DFT results

Q: What does PET-MAD-S 1.6 (machine-learned potential) give for orthorhombic Sn4SSeTe2 in Cmmm, No. 65 (at 1 GPa)?
A: The volume per atom is 28.9 Å³ per atom.

Q: What does SevenNet-l3i5 (machine-learned potential) give for rhombohedral YCuO3 in R-3c, No. 167?
A: The volume per atom is 11.0 Å³ per atom.

Task: estimate the rev-vdW-DF2 result for rhombohedral In2B2N3P in R3m, No. 160.
Answer: volume per atom 11.8 Å³ per atom

Q: What does DFT-HSE06 give for trigonal PbHfN2O8 in P-3, No. 147?
A: The volume per atom is 11.8 Å³ per atom.